{"formula": "bare C54-phase TiSi2(001)", "case": "surface Si atom (bonded to Si and 4 Ti, and to Mo of the adsorbate; 0.1 Å below the adsorbate-free surface's top heavy atom) beside intact adsorbed MoOCl4, θ = 0.64 nm⁻²", "xc": "PBEsol ΔSCF on r²SCAN+rVV10 geometries", "remark": "its lab check passed, but had no case like this; the thin slab distorts; the surface is metastable, as it has a lower form; partly dissociated, with a bond stretched by over 18%; at best metastable, as a reacted form is lower", "core-level Si 2p3/2 binding energy (from the Fermi level, calibrated to one measured line) [eV]": 99.33, "core-level Si 2p3/2 binding-energy shift (relative to the substrate's own line) [eV]": 0.17}
{"formula": "clean β-Si3N4(0001) surface", "case": "surface Si atom (bonded to 3 N, and to Co of the adsorbate; 0.2 Å below the adsorbate-free surface's top heavy atom) beside intact adsorbed dicobalt hexacarbonyl tert-butylacetylene, θ = 0.67 nm⁻²", "xc": "HSE06 ΔSCF on r²SCAN+rVV10 geometries", "remark": "its lab check passed, but had no case like this; the surface is metastable, as it has a lower form; partly dissociated, with a bond stretched by over 18%; at best metastable, as a reacted form is lower; a bond of the surface opens", "core-level Si 2p3/2 binding energy (from the vacuum level of the adsorbate-free surface, calibrated to one measured line) [eV]": 106.48, "core-level Si 2p3/2 binding-energy shift (relative to the substrate's own line) [eV]": -0.34}
{"formula": "Si(100)-2×1 surface saturated with H–Si–Si–NH2 dimers, all oriented the same way within a row", "case": "surface Si atom (bonded to 3 Si, and to F of the adsorbate; 2.8 Å below the adsorbate-free surface's top heavy atom) beside reacted NF3 (split into N (on Si) and 3 × F (on Si)), θ = 0.85 nm⁻²", "xc": "HSE06 ΔSCF on r²SCAN+rVV10 geometries", "remark": "other products may be lower", "core-level Si 2p3/2 binding energy (from the vacuum level of the adsorbate-free surface, calibrated to one measured line) [eV]": 104.45, "core-level Si 2p3/2 binding-energy shift (relative to the substrate's own line) [eV]": 1.10}
{"formula": "Si0.5Ge0.5(100), with OH on each dimer's Si and H on its Ge, on alternate sides of the row", "case": "surface Si atom (bonded to O and 2 Si, and to I of the adsorbate; 1.6 Å below the adsorbate-free surface's top heavy atom) beside reacted SiH2I2 (split into H2ISi (on Ge) and I (on Si)), coverage 0.82 per nm²", "xc": "PBEsol ΔSCF on r²SCAN+rVV10 geometries", "remark": "its lab check passed, but had no case like this; one random arrangement of the alloy; other products may be lower", "core-level Si 2p3/2 binding energy (from the vacuum level of the adsorbate-free surface, calibrated to one measured line) [eV]": 105.09, "core-level Si 2p3/2 binding-energy shift (relative to the substrate's own line) [eV]": 1.33}
{"formula": "bare monoclinic ZrO2(-111)", "case": "Si atom (in CH3Cl2Si; bonded to C and 2 Cl, and to O of the surface) of reacted SiMeCl3 (split into CH3Cl2Si (on O and Zr) and Cl (on Zr)), coverage 0.75 per nm²", "xc": "r²SCAN ΔSCF on r²SCAN+rVV10 geometries", "remark": "its lab check passed, but had no case like this; other products may be lower", "core-level Si 2p3/2 binding energy (from the vacuum level of the adsorbate-free surface, calibrated to one measured line) [eV]": 108.03}
{"formula": "W(110) (clean surface)", "case": "Si atom (bonded to 3 Cl and Si; one of 2 alike) of intact adsorbed Si2Cl6, θ = 0.88 nm⁻²", "xc": "RPBE ΔSCF on r²SCAN+rVV10 geometries", "remark": "its lab check passed, but had no case like this; at best metastable, as a reacted form is lower", "core-level Si 2p3/2 binding energy (from the Fermi level, calibrated to one measured line) [eV]": 102.41}
{"formula": "surface-hydroxylated (0001) α-Al2O3 (areal density of bridging OH = 15.3 nm⁻²)", "case": "Si atom (in a molecule with no bond to the surface; bonded to 3 O and C) of intact adsorbed (3-aminopropyl)triethoxysilane, θ = 0.73 nm⁻²", "xc": "r²SCAN ΔSCF on r²SCAN+rVV10 geometries", "remark": "its lab check passed, but had no case like this", "core-level Si 2p3/2 binding energy (from the vacuum level of the adsorbate-free surface, calibrated to one measured line) [eV]": 106.68}
{"formula": "am-HfO2 with a surface F concentration of 6.7 at./nm²", "case": "Si atom (bonded to 4 Cl) of intact adsorbed SiCl4, θ = 0.84 nm⁻²", "xc": "HSE06 ΔSCF on r²SCAN+rVV10 geometries", "remark": "its lab check passed, but had no case like this; one small patch, and a learned potential made the glass; the surface is metastable, as it has a lower form; at best metastable, as a reacted form is lower", "core-level Si 2p3/2 binding energy (from the vacuum level of the adsorbate-free surface, calibrated to one measured line) [eV]": 110.17}
{"formula": "bare Mo(110)", "case": "Si atom (bonded to O and 3 C) of intact adsorbed SiMe3(OH), coverage 0.89 per nm²", "xc": "PBEsol ΔSCF on r²SCAN+rVV10 geometries", "remark": "its lab check passed, but had no case like this; the hole is probably overscreened in this small cell", "core-level Si 2p3/2 binding energy (from the Fermi level, calibrated to one measured line) [eV]": 101.49}
{"formula": "bare Pnma-NiSi(010) (shortest cell edge along b)", "case": "surface Si atom (bonded to 6 Ni and Si, and to Hf of the adsorbate; 1.4 Å below the adsorbate-free surface's top heavy atom) beside intact adsorbed HfI4, θ = 0.89 nm⁻²", "xc": "r²SCAN ΔSCF on r²SCAN+rVV10 geometries", "remark": "its lab check passed, but had no case like this; the thin slab distorts; the surface is metastable, as it has a lower form; partly dissociated, with a bond stretched by over 18%; at best metastable, as a reacted form is lower", "core-level Si 2p3/2 binding energy (from the Fermi level, calibrated to one measured line) [eV]": 99.56, "core-level Si 2p3/2 binding-energy shift (relative to the substrate's own line) [eV]": 0.00, "initial-state part of the Si 2p3/2 shift (relative to the substrate's own line) [eV]": -0.01, "final-state (screening) part of the Si 2p3/2 shift (relative to the substrate's own line) [eV]": 0.01}
{"formula": "α-cristobalite SiO2(101) with 4.9 single silanols per nm²", "case": "Si atom (in C6H18SbSi2Sn; bonded to 3 C and Sb; one of 2 alike) of the adsorbed product of the step O-SnCl* + Sb(SiMe3)3 → O-Sn(Sb(SiMe3)2)* + SiMe3Cl (earlier: SnCl2 binds at O-H and loses Cl as HCl), coverage 0.61 per nm²", "xc": "PBEsol ΔSCF on r²SCAN+rVV10 geometries", "remark": "its lab check passed, but had no case like this; the product may have lower forms; less sure, as electrons probably drifted into a level that the hole pulls down", "core-level Si 2p3/2 binding energy (from the vacuum level of the adsorbate-free surface, calibrated to one measured line) [eV]": 105.24, "core-level Si 2p3/2 binding-energy shift (relative to the substrate's own line) [eV]": -3.16}
{"formula": "bare (100) face of diamond, reconstructed 2×1 with symmetric dimers", "case": "Si atom (in SiH3; bonded to 3 H, and to C of the surface) of reacted SiH4 (split into SiH3 (on C) and H (on C)), θ = 0.99 nm⁻²", "xc": "HSE06 ΔSCF on r²SCAN+rVV10 geometries", "remark": "its lab check passed, but had no case like this; other products may be lower", "core-level Si 2p3/2 binding energy (from the vacuum level of the adsorbate-free surface, calibrated to one measured line) [eV]": 105.95}
{"formula": "Rh(111) (clean surface)", "case": "Si atom (in Cl3Si; bonded to 3 Cl, and to 2 Rh of the surface) of the adsorbed product of the step SiCl4 → SiCl3* + Cl*, θ = 1.01 nm⁻²", "xc": "r²SCAN ΔSCF on r²SCAN+rVV10 geometries", "remark": "its lab check passed, but had no case like this; the product may have lower forms", "core-level Si 2p3/2 binding energy (from the Fermi level, calibrated to one measured line) [eV]": 101.45}
{"formula": "clean Si-Co-Si trilayer-terminated CoSi2(111)", "case": "surface Si atom (bonded to H, 3 Co and 3 Si, and to Si of the adsorbate; 0.1 Å below the adsorbate-free surface's top heavy atom) beside intact adsorbed SiH3, θ = 0.91 nm⁻²", "xc": "PBEsol ΔSCF on r²SCAN+rVV10 geometries", "remark": "its lab check passed, but had no case like this", "core-level Si 2p3/2 binding energy (from the Fermi level, calibrated to one measured line) [eV]": 99.60, "core-level Si 2p3/2 binding-energy shift (relative to the substrate's own line) [eV]": 0.02}
{"formula": "bare 4H-SiC(11-20)", "case": "surface Si atom (bonded to 3 C, and to Cl of the adsorbate; 0.1 Å below the adsorbate-free surface's top heavy atom; Si-C 1.78 to 1.87 Å, Si-adsorbate Cl 2.21 Å) beside intact adsorbed HfCl4, coverage 0.93 per nm²", "xc": "PBEsol ΔSCF on r²SCAN+rVV10 geometries", "remark": "its lab check passed, but had no case like this", "core-level Si 2p3/2 binding energy (from the vacuum level of the adsorbate-free surface, calibrated to one measured line) [eV]": 106.23, "core-level Si 2p3/2 binding-energy shift (relative to the substrate's own line) [eV]": 0.66}
{"formula": "AlN(10-10) (clean surface)", "case": "Si atom (in H2ISi; bonded to 2 H and I, and to N of the surface) of reacted SiH2I2 (split into H2ISi (on Al and N) and I (on Al)), θ = 1.08 nm⁻²", "xc": "HSE06 ΔSCF on r²SCAN+rVV10 geometries", "remark": "its lab check passed, but had no case like this; other products may be lower", "core-level Si 2p3/2 binding energy (from the vacuum level of the adsorbate-free surface, calibrated to one measured line) [eV]": 106.44}
{"formula": "zinc-blende ZnS(110) with as many H2S as top-layer Zn, one in three dissociated to SH and H", "case": "Si atom (in SiH3; bonded to 3 H, and to S of the surface) of the adsorbed product of the step S-H* + SiH3(NiPr2) → S-SiH3* + HNiPr2, θ = 0.82 nm⁻²", "xc": "HSE06 ΔSCF on r²SCAN+rVV10 geometries", "remark": "its lab check passed, but had no case like this; the surface is metastable, as it has a lower form; the product may have lower forms", "core-level Si 2p3/2 binding energy (from the vacuum level of the adsorbate-free surface, calibrated to one measured line) [eV]": 105.49}
{"formula": "Ir(111) (clean surface)", "case": "Si atom (in a molecule with no bond to the surface; bonded to 3 Cl and Si; one of 2 alike) of intact adsorbed Si2Cl6, θ = 0.98 nm⁻²", "xc": "PBEsol ΔSCF on r²SCAN+rVV10 geometries", "remark": "its lab check passed, but had no case like this; at best metastable, as a reacted form is lower; a charge-transfer final state, so the main line may lie higher", "core-level Si 2p3/2 binding energy (from the Fermi level, calibrated to one measured line) [eV]": 102.41}
{"formula": "Co(0001) (clean surface)", "case": "Si atom (bonded to 3 H and N, and to 3 Co of the surface; one of 2 alike) of intact adsorbed trisilylamine, θ = 1.19 nm⁻²", "xc": "r²SCAN ΔSCF on r²SCAN+rVV10 geometries", "remark": "its lab check passed, but had no case like this; at best metastable, as a reacted form is lower", "core-level Si 2p3/2 binding energy (from the Fermi level, calibrated to one measured line) [eV]": 100.46}
{"formula": "Ru(0001)-(1×1)-H with H in all fcc hollows", "case": "Si atom (bonded to H and 2 Cl, and to 3 Ru of the surface) of intact adsorbed SiCl2, θ = 0.99 nm⁻²", "xc": "r²SCAN ΔSCF on r²SCAN+rVV10 geometries", "remark": "its lab check passed, but had no case like this; a bond of the surface opens", "core-level Si 2p3/2 binding energy (from the Fermi level, calibrated to one measured line) [eV]": 100.93}
{"formula": "hydroxylated wurtzite ZnO(0001) (5.6 bridging OH/nm²)", "case": "Si atom (bonded to 3 H and Si) of intact adsorbed Si2H6, θ = 0.92 nm⁻²", "xc": "HSE06 ΔSCF on r²SCAN+rVV10 geometries", "remark": "its lab check passed, but had no case like this; the slab has an unscreened polarization field; the slab's own field lowers the top's lines by roughly 0.2 eV against the substrate's; at best metastable, as a reacted form is lower; a bond of the surface opens", "core-level Si 2p3/2 binding energy (from the vacuum level of the adsorbate-free surface, calibrated to one measured line) [eV]": 103.32}